Task: estimate the PBEsol ΔSCF on HSE06 geometries result for an O atom (bonded to 1 Al at 1.81 Å and 4 Hf at 2.06 to 2.71 Å; 2.3 Å from the defect's centre; 0.5 Å into the amorphous HfO2 from the interface) at an O vacancy (charge -1; spin moment 1 μB; 1.7 Å into the amorphous HfO2 from the interface) in a stack of amorphous HfO2 on an amorphous Al2O3 substrate (remark: atoms' shifts narrowly missed their lab check; one small model of the interface; the mean of any spin-split line; includes a wider rearrangement of the stack).
Answer: XPS binding-energy shift of O 1s from the same atom's defect-free value -0.20 eV